DFT results

Compound  Case  Functional  Remark  Bader charge of C (ground state) [e]  Bader charge of C (with the core hole, counting its charge) [e]  Adsorbate's gain of Bader electrons with the core hole (which overstates the charge transfer)  Range of the initial-state C 1s shifts over the like atoms (highest less lowest) [eV]
a-SiO2 (4.1 Si-CH3/nm²)  C atom (in a molecule with no bond to the surface; bonded to H and 2 C; one of 5 alike) of intact adsorbed SiPh(OMe)3, θ = 0.69 nm⁻²  r²SCAN on r²SCAN+rVV10 geometries  one small patch, and a learned potential made the glass  -0.11  -1.24  0.06  0.23